DFT results

| formula | symmetry | functional | bulk modulus [GPa] |
|---|---|---|---|
| NiPdSi | P4/nmm, tetragonal | r2SCAN meta-GGA | 200 |
| HMg2N2Sc | R3m, rhombohedral | r2SCAN meta-GGA | 109 |
| RuPd15Be16 | Fm-3m | r2SCAN meta-GGA | 191 |
| InLa2Ni2 | Pbam, orthorhombic | r2SCAN meta-GGA | 65 |
| Cu9Fe3Mg8O27Sb4 | P1, triclinic | r2SCAN+U | 137 |
| Cu4FeAl3O8 | P2/m | r2SCAN+U | 178 |
| Cs4TeS | P4/mmm | r2SCAN meta-GGA | 13 |
| FeSbO4 (iron antimonate) | P-42_1m, tetragonal | r2SCAN+U | 207 |
| Ge5MnNi2Y2 | Ibam, orthorhombic | r2SCAN meta-GGA | 100 |
| BrF3 (bromine trifluoride) | Cmc2_1, orthorhombic | r2SCAN+rVV10 | 19 |
| ORuZr3 | Cmcm, orthorhombic | r2SCAN meta-GGA | 167 |
| GSO (gadolinium oxyorthosilicate) | - | r2SCAN meta-GGA | 138 |